[r²SCAN+rVV10] shorted MIM capacitor with a wurtzite Al0.67Sc0.33N(0001) dielectric and Mo(110) electrodes, 8 cation planes thick, ordered alloy with zigzag chains of the rarer cation, bcc Mo strained to fit the film, abrupt single-domain model, with Al in place of the metal of the electrode's first plane at its top interface, polarized away from the top interface (remark: not checked against measurements; an electrode reconstructed): Pz(mid-film structure) − Pz(layered hexagonal) at zero field = 111.2 μC/cm², displacement field D in the middle of the film = 113.3 μC/cm², strain normal to the interface at the film's mid-thickness, taking bulk with the same in-plane lattice as zero = 0.5 %